DFT results

PBEsol predicts that Mn2MoWPt2Ni2 in Fmmm (remark: doubtful) has an alloy formation enthalpy from the Pmmm parent compounds MnMoPtNi and MnWPtNi of -0.370 meV atom⁻¹.